Crystal; Symmetry; System; Functional; Result
CoRh; R-3m; +1.2% (11-20) biaxial strain; PW91; "DOS within ~0.2 eV of EF 1.565 states/eV per atom; mean Fermi speed 3.424 10⁵ m/s; spin polarization near the Fermi level -27.74 %; maximum local spin moment 1.830 Bohr magnetons; E_strained − E_unstrained 4.590 meV per atom; average of the two in-plane principal stresses (tension taken as positive) 4.766 GPa"
HfWN2; Ama2; -; GGA-PBE; "density ρ 14.67 g/cm3; mean NN distance 2.204 Å; a 5.803 Å; unit-cell edge length b 5.941 Å; c 10.26 Å"
GaAl5Sb6; P31m; -; HSE06@PBE; computed smallest valence-to-conduction band gap at the same k-point 1.385 eV
AlGaW4C2; P-6m2; -; GGA-PBEsol; DOS within ~0.2 eV of EF 0.555 states/eV per atom